Calculated properties

Task: estimate the r²SCAN+D3(BJ) result for C4H12Br4FeAs [F-43m, #216] (+1.5% [001]/[110] shear strain).
Answer: computed Eg 1.85 eV

Q: What does r²SCAN give for PdCu [R-3m, #166] (under 9 GPa)?
A: The a-axis length is 2.666 Å, the lattice constant c is 12.48 Å, the mass density is 11.02 g/cm³, the mean NN distance is 2.588 Å, the shortest Pd–neighbor distance in the first coordination shell is 2.588 Å and the largest Pd–ligand distance in the first coordination shell is 2.666 Å.

Q: What does GGA-PBEsol give for Al6Si5 [R-3c, #167] (under 15 GPa)?
A: The computed Eg^dir is 0.822 eV.

Task: estimate the r²SCAN+rVV10 result for SnTe2 [P6_3/mmc, #194] (remark: doubtful).
Answer: density of electronic states g(E) within roughly 0.2 eV on either side of the Fermi level 0.368 states/eV per atom and energy relative to the pyrite phase 60.89 meV per atom

Task: estimate the GGA-PBEsol result for Ti4NbCo5 [P4/mmm, #123] (under 12 GPa) (remark: doubtful).
Answer: magnetization M 0.16 μB/atom

Q: What does r²SCAN give for LaRhP [P63/mmc] (remark: without LO-TO splitting)?
A: The top zone-centre optical mode is 316 cm^-1.

Task: estimate the LAK result for MgPt2Ga [Fm-3m].
Answer: density of electronic states g(E) within roughly 0.2 eV on either side of the Fermi level 0.410 states/eV per atom and mean Fermi speed 8.499 10⁵ m/s

Task: estimate the r²SCAN result for CoIrSi [P6_3/mmc, #194].
Answer: enthalpy of formation -0.31 eV atom⁻¹

Q: What does GGA-PBEsol give for MgBeGe2P4 [I-4, #82]?
A: The computed Eg is 1.06 eV.

Task: estimate the GGA-PBEsol result for BaTi2GaO6 [Cm, #8].
Answer: mean atomic volume 11.4 A^3/atom

Q: What does r²SCAN give for TlMgSbBr6 [P-31c]?
A: The reciprocal of the direction-averaged inverse hole effective mass is 1.044 m_e and the ΔE vs. P312 order is -0.027 meV per atom.

Q: What does PBEsol+D3 give for K2CdGeSe4 [I-4] (remark: doubtful: it relaxed to a cell whose proportions differ from the given one's by over 8%)?
A: The reciprocal of the direction-averaged inverse hole effective mass is 0.534 m_e.

Task: estimate the GGA-PBEsol result for VCr2InB4 [Pmmm, #47].
Answer: bulk elastic modulus 220 GPa

Q: What does LDA give for WCu2Zn [P4/mmm]?
A: The density of electronic states g(E) within roughly 0.2 eV on either side of the Fermi level is 0.369 states/eV per atom.

Task: estimate the r²SCAN result for VMn2Si [P4/mmm, #123] (remark: doubtful).
Answer: mean atomic volume 11.2 A^3/atom

Task: estimate the GAM result for ordered ZnS0.25Te0.75 [P3m1, #156].
Answer: bulk elastic modulus 39 GPa

Q: What does GGA-PBEsol give for MnHgF2 [C2/m, #12]?
A: The magnetization M is 0.00 μB/atom.

Task: estimate the MACE-MPA-0 (machine-learned potential) result for Ca2NbBiO6 [R3, #146].
Answer: lowest q = 0 optical phonon frequency ν_opt (minus sign if imaginary) 115.5 cm^-1

Task: estimate the HSE result for SrMgZnF6 [P312, #149].
Answer: mean atomic volume 14.1 A^3/atom

Task: estimate the rev-vdW-DF2 result for CdO [P3_221, #154] (lattice parameters set to HgO values) (remark: doubtful: a control may not isolate what it is meant to, or may not be quite as described).
Answer: Voigt–Reuss–Hill shear modulus 26.90 GPa, Young's modulus (Voigt–Reuss–Hill average) 69.81 GPa, elastic modulus C11 87.13 GPa, elastic modulus C12 34.18 GPa, elastic modulus C13 39.06 GPa and elastic modulus C33 127.8 GPa

Q: What does HSE12s give for Fe3Al2Ga [P-3m1, #164]?
A: The computed Eg is 0.00 eV.

Q: What does PBEsol+SOC give for Na2IrF6 [P-31m, #162]?
A: The computed Eg^dir is 0.423 eV.

Q: What does r²SCAN give for W2Mo2P5As3 [Cm, #8] (under 1.5 GPa)?
A: The density of electronic states g(E) within roughly 0.4 eV on either side of the Fermi level is 0.191 states/eV per atom.

Q: What does rVV10 give for CS2 [P42/mnm]?
A: The Voigt–Reuss–Hill shear modulus is 1.79 GPa, the Young's modulus (Voigt–Reuss–Hill average) is 4.98 GPa, the elastic modulus C11 is 7.88 GPa, the elastic modulus C12 is 7.40 GPa and the elastic modulus C13 is 6.76 GPa.

Task: estimate the GGA-PBEsol result for Sr4CaHg [P4/mmm, #123].
Answer: elastic modulus C33 21.05 GPa, elastic modulus C44 12.23 GPa, VRH Poisson's ratio 0.277, polycrystalline longitudinal sound velocity 2.746 km s⁻¹, transverse wave speed cT in a polycrystalline solid 1.524 km s⁻¹ and θD from the mean sound velocity 144.8 K

Q: What does GGA-PBEsol give for Ruddlesden-Popper Sr2SnO4 [I4/mmm, #139] (uniaxial strain ε = -3% along [110])?
A: The ΔE vs. the undeformed cell is 6.743 meV per atom and the σ (uniaxial, tension positive) is -4.844 GPa.

Task: estimate the HSE06+D3 result for Hf2SnSSe5 [P3m1, #156] (+2% (0001) biaxial strain).
Answer: a-axis length 3.816 Å, lattice constant c 18.75 Å, mass density 6.340 g/cm³, mean NN distance 2.661 Å, shortest Se–neighbor distance in the first coordination shell 2.677 Å and largest Se–ligand distance in the first coordination shell 2.699 Å

Task: estimate the HSE result for LaAlSiO [P6_3mc, #186] (under 5 GPa).
Answer: computed Eg^dir 1.578 eV and reciprocal of the direction-averaged inverse hole effective mass 0.658 m_e

Q: What does SevenNet-0 (machine-learned potential) give for HfTa4Fe [C2/m, #12] (remark: doubtful: it relaxed to a cell whose proportions differ from the given one's by over 8%; without LO-TO splitting)?
A: The top zone-centre optical mode is 205 cm^-1.

Task: estimate the r²SCAN result for Zr2CoGe2 [C2/m, #12] (under 20 GPa).
Answer: a-axis length 9.575 Å, b-axis length 3.830 Å, lattice constant c 9.278 Å, mass density 8.499 g/cm³, mean NN distance 2.427 Å and shortest Co–neighbor distance in the first coordination shell 2.237 Å

Q: What does r²SCAN+D3(BJ) give for Pd3TaTeSe7 [Pm, #6] (uniaxial strain ε = -2.4% along [001])?
A: The mean atomic volume is 21.7 A^3/atom.

Task: estimate the HSE result for wurtzite GaAs (+1.5% (11-20) biaxial strain).
Answer: computed Eg 1.02 eV
Experiment gives unstrained GaAs (cubic, F-43m) a band gap of 1.4 eV (298 K).